Calculated properties

gaseous PHF, name: fluorohydridophosphorus
functional: binary-encounter-Bethe (BEB) theory on Hartree-Fock orbitals with an ωB97M-V threshold
remark: not checked against measurements
Maxwell-averaged electron ionisation rate coefficient ⟨σv⟩ at Te = 2 eV: 1.5e-16 m³/s
Maxwell-averaged electron ionisation rate coefficient ⟨σv⟩ at Te = 3 eV: 1.1e-15 m³/s
Maxwell-averaged electron ionisation rate coefficient ⟨σv⟩ at Te = 5 eV: 6.4e-15 m³/s
Maxwell-averaged electron ionisation rate coefficient ⟨σv⟩ at Te = 10 eV: 3.2e-14 m³/s

gaseous MoF5(OH), name: pentafluoro(hydroxo)molybdenum
functional: binary-encounter-Bethe (BEB) theory on Hartree-Fock orbitals with an ωB97M-V threshold
remark: not checked against measurements; Hartree-Fock's electronic state may differ from DFT's
Maxwell-averaged electron ionisation rate coefficient ⟨σv⟩ at Te = 2 eV: 1.2e-17 m³/s
Maxwell-averaged electron ionisation rate coefficient ⟨σv⟩ at Te = 3 eV: 2.3e-16 m³/s
Maxwell-averaged electron ionisation rate coefficient ⟨σv⟩ at Te = 5 eV: 3.3e-15 m³/s
Maxwell-averaged electron ionisation rate coefficient ⟨σv⟩ at Te = 10 eV: 3.1e-14 m³/s

gaseous Si(allyl)Cl3, name: (allyl)trichlorosilane
functional: binary-encounter-Bethe (BEB) theory on Hartree-Fock orbitals with an ωB97M-V threshold
remark: not checked against measurements
Maxwell-averaged electron ionisation rate coefficient ⟨σv⟩ at Te = 2 eV: 2.9e-16 m³/s
Maxwell-averaged electron ionisation rate coefficient ⟨σv⟩ at Te = 3 eV: 2.8e-15 m³/s
Maxwell-averaged electron ionisation rate coefficient ⟨σv⟩ at Te = 5 eV: 2.1e-14 m³/s
Maxwell-averaged electron ionisation rate coefficient ⟨σv⟩ at Te = 10 eV: 1.2e-13 m³/s

gaseous LaCl2(NMe2), name: dichloro(dimethylamido)lanthanum
functional: binary-encounter-Bethe (BEB) theory on Hartree-Fock orbitals with an ωB97M-V threshold
remark: not checked against measurements; Hartree-Fock's electronic state may differ from DFT's
Maxwell-averaged electron ionisation rate coefficient ⟨σv⟩ at Te = 2 eV: 5.9e-16 m³/s
Maxwell-averaged electron ionisation rate coefficient ⟨σv⟩ at Te = 3 eV: 4.5e-15 m³/s
Maxwell-averaged electron ionisation rate coefficient ⟨σv⟩ at Te = 5 eV: 2.8e-14 m³/s
Maxwell-averaged electron ionisation rate coefficient ⟨σv⟩ at Te = 10 eV: 1.4e-13 m³/s

gaseous HfCl(OEt), name: chloro(ethoxo)hafnium
functional: binary-encounter-Bethe (BEB) theory on Hartree-Fock orbitals with an ωB97M-V threshold
remark: not checked against measurements; Hartree-Fock's electronic state may differ from DFT's; the spin-orbit correction may lower a closed shell slightly too much
Maxwell-averaged electron ionisation rate coefficient ⟨σv⟩ at Te = 2 eV: 1.1e-15 m³/s
Maxwell-averaged electron ionisation rate coefficient ⟨σv⟩ at Te = 3 eV: 5.6e-15 m³/s
Maxwell-averaged electron ionisation rate coefficient ⟨σv⟩ at Te = 5 eV: 2.7e-14 m³/s
Maxwell-averaged electron ionisation rate coefficient ⟨σv⟩ at Te = 10 eV: 1.2e-13 m³/s

gaseous NbO2(OH), name: hydroxodioxoniobium
functional: binary-encounter-Bethe (BEB) theory on Hartree-Fock orbitals with an ωB97M-V threshold
remark: not checked against measurements; Hartree-Fock's electronic state may differ from DFT's
Maxwell-averaged electron ionisation rate coefficient ⟨σv⟩ at Te = 2 eV: 1e-16 m³/s
Maxwell-averaged electron ionisation rate coefficient ⟨σv⟩ at Te = 3 eV: 1e-15 m³/s
Maxwell-averaged electron ionisation rate coefficient ⟨σv⟩ at Te = 5 eV: 8.2e-15 m³/s
Maxwell-averaged electron ionisation rate coefficient ⟨σv⟩ at Te = 10 eV: 4.9e-14 m³/s

gaseous RhCp, name: (cyclopentadienyl)rhodium
functional: binary-encounter-Bethe (BEB) theory on Hartree-Fock orbitals with an ωB97M-V threshold
remark: not checked against measurements; Hartree-Fock's electronic state may differ from DFT's
Maxwell-averaged electron ionisation rate coefficient ⟨σv⟩ at Te = 2 eV: 1.5e-15 m³/s
Maxwell-averaged electron ionisation rate coefficient ⟨σv⟩ at Te = 3 eV: 7.4e-15 m³/s
Maxwell-averaged electron ionisation rate coefficient ⟨σv⟩ at Te = 5 eV: 3.4e-14 m³/s
Maxwell-averaged electron ionisation rate coefficient ⟨σv⟩ at Te = 10 eV: 1.4e-13 m³/s

gaseous InEt2(hmds), name: (bis(trimethylsilyl)amido)diethylindium (INCA-1)
functional: binary-encounter-Bethe (BEB) theory on Hartree-Fock orbitals with an ωB97M-V threshold
remark: not checked against measurements
Maxwell-averaged electron ionisation rate coefficient ⟨σv⟩ at Te = 2 eV: 9.6e-16 m³/s
Maxwell-averaged electron ionisation rate coefficient ⟨σv⟩ at Te = 3 eV: 7.5e-15 m³/s
Maxwell-averaged electron ionisation rate coefficient ⟨σv⟩ at Te = 5 eV: 5e-14 m³/s
Maxwell-averaged electron ionisation rate coefficient ⟨σv⟩ at Te = 10 eV: 2.7e-13 m³/s

gaseous Sb(SH), name: (sulfanyl)antimony
functional: binary-encounter-Bethe (BEB) theory on Hartree-Fock orbitals with an ωB97M-V threshold
remark: not checked against measurements
Maxwell-averaged electron ionisation rate coefficient ⟨σv⟩ at Te = 2 eV: 7.3e-16 m³/s
Maxwell-averaged electron ionisation rate coefficient ⟨σv⟩ at Te = 3 eV: 4.4e-15 m³/s
Maxwell-averaged electron ionisation rate coefficient ⟨σv⟩ at Te = 5 eV: 2.2e-14 m³/s
Maxwell-averaged electron ionisation rate coefficient ⟨σv⟩ at Te = 10 eV: 8.7e-14 m³/s

gaseous SnMe2Cl2, name: dichlorodimethyltin
functional: binary-encounter-Bethe (BEB) theory on Hartree-Fock orbitals with an ωB97M-V threshold
remark: not checked against measurements
Maxwell-averaged electron ionisation rate coefficient ⟨σv⟩ at Te = 2 eV: 2.6e-16 m³/s
Maxwell-averaged electron ionisation rate coefficient ⟨σv⟩ at Te = 3 eV: 2.5e-15 m³/s
Maxwell-averaged electron ionisation rate coefficient ⟨σv⟩ at Te = 5 eV: 1.9e-14 m³/s
Maxwell-averaged electron ionisation rate coefficient ⟨σv⟩ at Te = 10 eV: 1.1e-13 m³/s

gaseous Hf(OMe)4(PH3), name: tetramethoxo(phosphine)hafnium
functional: binary-encounter-Bethe (BEB) theory on Hartree-Fock orbitals with an ωB97M-V threshold
remark: not checked against measurements; Hartree-Fock's electronic state may differ from DFT's
Maxwell-averaged electron ionisation rate coefficient ⟨σv⟩ at Te = 2 eV: 4.4e-16 m³/s
Maxwell-averaged electron ionisation rate coefficient ⟨σv⟩ at Te = 3 eV: 3.9e-15 m³/s
Maxwell-averaged electron ionisation rate coefficient ⟨σv⟩ at Te = 5 eV: 2.8e-14 m³/s
Maxwell-averaged electron ionisation rate coefficient ⟨σv⟩ at Te = 10 eV: 1.6e-13 m³/s

gaseous HfCl3(NEt2), name: trichloro(diethylamido)hafnium
functional: binary-encounter-Bethe (BEB) theory on Hartree-Fock orbitals with an ωB97M-V threshold
remark: not checked against measurements; Hartree-Fock's electronic state may differ from DFT's
Maxwell-averaged electron ionisation rate coefficient ⟨σv⟩ at Te = 2 eV: 4.1e-16 m³/s
Maxwell-averaged electron ionisation rate coefficient ⟨σv⟩ at Te = 3 eV: 3.8e-15 m³/s
Maxwell-averaged electron ionisation rate coefficient ⟨σv⟩ at Te = 5 eV: 2.8e-14 m³/s
Maxwell-averaged electron ionisation rate coefficient ⟨σv⟩ at Te = 10 eV: 1.6e-13 m³/s

gaseous RhBr, name: rhodium monobromide
functional: binary-encounter-Bethe (BEB) theory on Hartree-Fock orbitals with an ωB97M-V threshold
remark: not checked against measurements; its ionization threshold is unsure; Hartree-Fock's electronic state may differ from DFT's
Maxwell-averaged electron ionisation rate coefficient ⟨σv⟩ at Te = 2 eV: 6.2e-16 m³/s
Maxwell-averaged electron ionisation rate coefficient ⟨σv⟩ at Te = 3 eV: 4.1e-15 m³/s
Maxwell-averaged electron ionisation rate coefficient ⟨σv⟩ at Te = 5 eV: 2.1e-14 m³/s
Maxwell-averaged electron ionisation rate coefficient ⟨σv⟩ at Te = 10 eV: 9e-14 m³/s

gaseous CrOCl4, name: tetrachlorooxochromium
functional: binary-encounter-Bethe (BEB) theory on Hartree-Fock orbitals with an ωB97M-V threshold
remark: not checked against measurements; its ionization threshold is unsure; Hartree-Fock's electronic state may differ from DFT's; spin-contaminated
Maxwell-averaged electron ionisation rate coefficient ⟨σv⟩ at Te = 2 eV: 1.9e-16 m³/s
Maxwell-averaged electron ionisation rate coefficient ⟨σv⟩ at Te = 3 eV: 2e-15 m³/s
Maxwell-averaged electron ionisation rate coefficient ⟨σv⟩ at Te = 5 eV: 1.6e-14 m³/s
Maxwell-averaged electron ionisation rate coefficient ⟨σv⟩ at Te = 10 eV: 9.3e-14 m³/s

gaseous Sn(tBu)(NMe2)3, name: (tert-butyl)tris(dimethylamido)tin
functional: binary-encounter-Bethe (BEB) theory on Hartree-Fock orbitals with an ωB97M-V threshold
remark: not checked against measurements
Maxwell-averaged electron ionisation rate coefficient ⟨σv⟩ at Te = 2 eV: 1.5e-15 m³/s
Maxwell-averaged electron ionisation rate coefficient ⟨σv⟩ at Te = 3 eV: 9.2e-15 m³/s
Maxwell-averaged electron ionisation rate coefficient ⟨σv⟩ at Te = 5 eV: 5.2e-14 m³/s
Maxwell-averaged electron ionisation rate coefficient ⟨σv⟩ at Te = 10 eV: 2.6e-13 m³/s

gaseous MgCp(NCO), name: (cyclopentadienyl)(isocyanato)magnesium
functional: binary-encounter-Bethe (BEB) theory on Hartree-Fock orbitals with an ωB97M-V threshold
remark: not checked against measurements
Maxwell-averaged electron ionisation rate coefficient ⟨σv⟩ at Te = 2 eV: 5e-16 m³/s
Maxwell-averaged electron ionisation rate coefficient ⟨σv⟩ at Te = 3 eV: 3.7e-15 m³/s
Maxwell-averaged electron ionisation rate coefficient ⟨σv⟩ at Te = 5 eV: 2.2e-14 m³/s
Maxwell-averaged electron ionisation rate coefficient ⟨σv⟩ at Te = 10 eV: 1.1e-13 m³/s